DFT results

Experiment gives unstrained O2Ti (anatase, I41/amd) a smallest direct gap of 3.5 eV. cubic O2Ti (Fd-3m) (uniaxial strain ε = -1.6% along [001]) was studied in HSE06, where its calculated lowest direct bandgap equals 4.739 eV. monoclinic Ag2AlCu (Cm) (Cm ordered phase, 50% dissimilar pairs) was studied in LDA (remark: doubtful: it includes the strain energy of another functional's geometry), where its energy difference ΔE with respect to the Cm arrangement having 100% dissimilar-atom pairs equals 18.55 meV atom⁻¹. Within LDA, W3Co3Ge2Si (P-62m) (on the lattice of Ti3Co3Ge2Si) is found to have a density of states N(E) averaged over approximately E_F ± 0.2 eV of 1.206 states/eV per atom. tetragonal Se5V2 (I4/mmm) (at 6 GPa) was studied in PBEsol (remark: doubtful: the average over energy may be far from the value at the Fermi level itself, and can even change the other way), where its density of states N(E) averaged over approximately E_F ± 0.2 eV equals 0.712 states/eV per atom. Hf2TiVO8 (C2/m) (-0.8% biaxial strain in the (001) plane) was studied in PBEsol, where its net magnetic moment μ equals 0.08 μB per atom. Within PBEsol, trigonal AsClHg2 (P3m1) is found to have a volume per atom of 26.1 Å³/atom. cubic CCuFe2Pd3 (Fd-3m) was studied in PBE, where its volume per atom equals 12.8 Å³/atom. Within PET-OMat-S (machine-learned potential), CuAu-type As2GaIn (ε_biax = -0.5% in the (001) plane) is found to have a volume per atom of 26.6 Å³/atom. rhombohedral Bi2PbSn (R3m) was studied in PBE (remark: doubtful), where its density of states N(E) averaged over approximately E_F ± 0.2 eV equals 0.244 states/eV per atom. Within PBEsol, tetragonal O6Pb2SbSc (P4/mmm) is found to have a calculated lowest direct bandgap of 2.172 eV. Within LAK, rhombohedral AlInO6Sc2 (R3) (ε_biax = +1% in the (0001) plane) is found to have an electron band mass of 0.52 m0. Within PBEsol, monoclinic O5SnW (Pm) (ε_biax = -1.6% in the (001) plane) is found to have a volume per atom of 13.2 Å³/atom.